Crystal  Space group  Case  Theory  Remark  Result
additional silicon atom in the amorphous Ta50N32O18 matrix  -  atom relaxed after insertion at the largest voids, unweighted mean over sites  r2SCAN meta-GGA  this method missed its lab check; a learned potential made the glass; the glass settled further at some sites; single hops understate the barrier to diffusion  barrier of the easiest single hop 1.32 eV; solution energy at the easiest hop's saddle (against bulk Si) 1.87 eV
bare Ru(0001) surface  -  band of the C-C stretch of CH bonded to two C and Ru (mixed with the bend of CH bonded to two C and Ru; the 4th highest in wavenumber of 4 such; one mode per cell) at the reacting site after the step aniline → NHPh* + H* (aniline dissociates at a bond to H), 1.0 nm² supercell  r²SCAN+rVV10  not checked against measurements; the product may have lower forms  infrared intensity (per cell, field normal to the surface) 1.3 km/mol
cubic zirconium(III) nitride (ZrN)  Fm-3m, #225  freestanding 0.49 nm thick membrane with (110) surface orientation, made, 3-atomic-layer-thick film  RPBE on rescaled r²SCAN geometries  this method missed its lab check on elements' work functions  work function 3.23 eV
H-terminated GaN(0001)-(2×2) with N adatoms  -  neutral O atom on N's site, surface cell area 1.05 nm²  r²SCAN+rVV10  the polar slab has an unscreened field  Bader charge of the O atom (in the second atomic layer) -1.35 e; Bader charge of the O atom (in the fourth atomic layer) -1.35 e; Bader charge of the O atom (in the sixth atomic layer) -1.35 e
a-Si3N4  -  reaction Si-N + H2 → Si-H + H-N of one molecule with one Si-N bond, initial state with the molecule next to one typical site: 1.74 Å bond, target Si with 4 N neighbors, leaving N with 3 Si neighbors, angles to the bond 93° and 145°  r²SCAN+rVV10  a learned potential made the glass  distance from the attacked Si to the leaving N 1.75 Å; distance from the attacked Si to the molecule's attacking H 2.49 Å; distance from the molecule's attacking H to the transferred H 0.75 Å; distance from the leaving N to the transferred H 2.74 Å
CH2C* dissociation into CH2* and C* on Pt(111)  -  -  rev-vdW-DF2  this method missed its lab check  activation barrier from the adsorbed reactant 2.04 eV
gas-phase reaction AlI3 → AlI2 + I  -  -  a collision-limit estimate on r²SCAN-D4//PBE0-D3(BJ) with Lindemann falloff  not checked against measurements  log10 of an upper bound on the rate constant in s⁻¹ (300 °C, in 100 Pa of N2) -14.8
bare W(110) surface  -  reaction HfI4 → HfI3* + I*, 1.13 nm² surface unit cell  optB88-vdW//r²SCAN+rVV10  not checked against measurements; other bonds change too  reaction energy (from the separated reactants to the adsorbed products) -4.68 eV
reaction HfCl2Br(g) + e⁻ → HfClBr⁺(g) + Cl(g) + 2e⁻  -  -  CCSD(T)//ωB97X-D3(BJ)  not checked against measurements  thermochemical threshold energy at 0 K 12.66 eV
amorphous In2O3  -  In atom (with a share of the trapped electrons; neighbours O at 2.16, 2.20, 2.27 and 2.33 Å; nearest metal In at 2.85 Å; 4.42 Å from the defect) at interstitial H (charge -1; as a hydroxyl; nearest metals In at 2.2 Å, In at 2.4 Å, In at 2.5 Å, In at 3.0 Å and In at 3.4 Å)  r2SCAN meta-GGA  not checked against measurements; a learned potential made the glass; it may ionize in a larger cell; metals trap two of the electrons, and in HSE06 such forms are almost never as stable as charge +1; without the cell's charged background, about 0.2 eV higher per unit of positive charge; with the core hole its sign may differ  initial-state In 1s binding-energy shift (relative to its element's mean in the defect-free film) 0.26 eV; initial-state In 1s binding-energy shift (relative to the same atom without the defect) -0.04 eV
gas-phase ion-pair formation e⁻ + SnMe(CF3) → Sn(CF3)⁺ + CH3⁻ + e⁻  -  -  B2GP-PLYP-D3(BJ)//ωB97X-D3(BJ)  not checked against measurements  thermochemical threshold energy at 0 K 10.11 eV
amorphous In-Ga-O with In:Ga = 1:5  -  O atom (bonded to 3 Ga; 2.64 Å from the defect) at an O vacancy holding one H (charge +1; as H on metal; the missing O was bonded to 3 Ga; nearest metals Ga at 1.9 Å, Ga at 2.1 Å, Ga at 2.3 Å, In at 3.0 Å and Ga at 3.4 Å)  LAK on r²SCAN geometries  such values missed their lab check; a learned potential made the glass  quadrupole coupling C_Q of ¹⁷O 5.82 MHz